Simulation summary

PBE+U gives the Eu-Cu-Zn compound EuCu₂Zn₃ (Pnma, No. 62) a length of lattice vector a of 12.92 Å, a cell length b of 5.159 Å and a length of lattice vector c of 6.548 Å. DFT (PBEsol) gives Al5As2Sb3 (I-4m2) (+1.5% biaxial strain in the (001) plane) a length of lattice vector a of 4.292 Å, a length of lattice vector c of 29.34 Å, a theoretical density of 3.994 g cm⁻³, an average nearest-neighbour interatomic distance of 2.576 Å, a shortest Sb–neighbor distance in the first coordination shell of 2.651 Å and a d_max from Sb to its first coordination shell of 2.654 Å. DFT (PBE) gives NaLaZr2O6 (P4/mmm) (at 2 GPa) a length of lattice vector a of 4.089 Å, a length of lattice vector c of 8.340 Å, a theoretical density of 5.244 g cm⁻³, an average nearest-neighbour interatomic distance of 2.217 Å, a shortest La–neighbor distance in the first coordination shell of 2.731 Å and a d_max from La to its first coordination shell of 2.891 Å. DFT (PBE) predicts that the Nb-Fe-Sn compound Nb₁₀FeSn₇ (P3̄1m, No. 162) has a length of lattice vector a of 8.424 Å and a length of lattice vector c of 5.635 Å.